Simulation summary

Calculations on a (001) slab of monoclinic tin germanide (Sn₄Ge₃) (C2/m) (18.5 Å film) with DFT-r2SCAN yield an electron work function of 4.27 eV.

With rev-vdW-DF2, we obtain for NiV2O6 (C2/m) a ΔHf of -2.11 eV/atom.

Calculations on a neutral Mg-on-Sn antisite in L12 Mg₃Sn (32-atom cell, Sn-rich) with DFT (LDA) (remark: doubtful) yield a formation energy E_f of 0.95 eV.

Calculations on a neutral Al-on-Ni antisite in tetragonal intermetallic NiAg₂Al₃ (P4/mmm) (24-atom cell, from the pure elements) with MACE-MPA-0 (machine-learned potential) yield a formation energy E_f of 2.18 eV.

Calculations on a substitutional Te impurity at the As site (site 2 of 5) in monoclinic ordered In₀.₆Al₀.₄As (Cm) (1 in 15) with DFT-PBE (remark: doubtful: it includes the strain energy of another functional's geometry) yield a substitutional energy of 0.70 eV.

With DFT-PBEsol, we obtain for the (11-20) rhombohedral ordered Ga₀.₇₅Al₀.₂₅P₀.₇₅As₀.₂₅ surface (R3m) (7.8 Å film) an average nearest-neighbor distance ⟨dNN⟩ of 2.347 Å, a film thickness (nucleus to nucleus) of 6.632 Å and a minimum nearest-neighbour distance of 2.319 Å.

Calculations on K substituting for Ba in ThCr2Si2-type BaPd2As2 (I4/mmm) (1 in 5) with PET-MAD-S 1.6 (machine-learned potential) yield a substitutional energy of 1.85 eV.

Calculations on a (11-20) slab of hexagonal strontium aluminum germanide (SrAlGe) (P-6m2) (10.7 Å film) with DFT-PBEsol yield a DOS within ~0.2 eV of EF of 0.453 states/eV per atom.